Calculated properties

ZnIn2SnSb4 (zinc indium tin antimonide) (space group Pmm2) by r2SCAN meta-GGA => density 5.580 g/cm³, mean distance to the nearest neighbour 2.746 Å
Na2CuSbS4 (space group Amm2) by r2SCAN meta-GGA => lattice constant a 4.253 Å, lattice constant b 7.782 Å, lattice constant c 12.14 Å, density 2.972 g/cm³, mean distance to the nearest neighbour 2.435 Å, shortest distance from Cu to its first shell of neighbours 2.281 Å
ordered Ga0.75Al0.25As (space group Cm) by DFT-LDA => hole mass (harmonic mean over directions) 0.125 m_e
intermetallic MnCu4Al5 (space group P4/mmm), on the lattice of MnCu4Zn5 by rSCAN => magnetic moment 0.28 μB per atom